MnFe2Ni9 (P4/mmm), +3% biaxial strain in the (110) plane / DFT (PBEsol) / lattice constant a: 3.520 Å / lattice constant c: 10.79 Å / density: 8.638 g cm⁻³ / average nearest-neighbor distance ⟨d_NN⟩: 2.431 Å / minimum first-shell coordination distance d_min of Fe: 2.431 Å / largest Fe–ligand distance in the first coordination shell: 2.546 Å